Simulation summary

VN [P-6m2, hexagonal], Si_N
functional: PBEsol on r2SCAN geometries
remark: not checked against measurements
Si impurity formation energy, referenced to bulk Si and N2: 6.77 eV

TaC [Fm-3m, cubic], Bi_C
functional: RPBE on r2SCAN geometries
remark: not checked against measurements; may not be converged with the cell's size
dissolution energy of Bi with bulk Bi and diamond as reference states: 10.30 eV

RuTi [Pm-3m], Sc on Ru's site, rich limits set by the pure elements or spontaneous vacancies, ignoring other compounds
functional: PBEsol on r2SCAN geometries
remark: not checked against measurements; may not be converged with the cell's size
solution energy of Sc under Ru-rich conditions, relative to bulk Sc: 2.52 eV
solution energy of Sc under Ti-rich conditions, relative to bulk Sc: 1.01 eV

Ta4N5 [I4/m, tetragonal], carbon trapped by the tantalum vacancy, C in a 1N shell, host N pushed off the lattice, vacancy formation included, source CH4, product H2, removed Ta as the pure element
functional: r2SCAN
remark: not checked against measurements; a site further from the vacancy may bind it more
solution energy E_sol excluding zero-point energy: 6.31 eV
E_sol (with ZPE): 5.79 eV

TiTaN2 [I41/amd, tetragonal], Nb_Ta, ordered phase of the alloy
functional: PBEsol on r2SCAN geometries
remark: not checked against measurements
heat of solution of niobium (references: bulk Nb and bulk Ta): 0.15 eV

added Rh atom in a-Na2Si2O5, charge state +1, E_F at midgap, averaged over the lowest-energy site of each cell
functional: PBEsol on r2SCAN geometries
remark: not checked against measurements; a learned potential made the glass
dissolution energy relative to bulk Rh: 2.70 eV
solution energy relative to a free Rh atom: -3.97 eV

MoC [P-6m2, hexagonal], Rh_Mo
functional: optB86b-vdW on r2SCAN geometries
remark: not checked against measurements
heat of solution of rhodium (references: bulk Rh and bulk Mo): 1.78 eV

HfC [Fm-3m, cubic], Sb_i
functional: PBEsol on r2SCAN geometries
remark: not checked against measurements; it pushes an atom of C off its site
dissolution energy of Sb, referenced to bulk Sb: 9.68 eV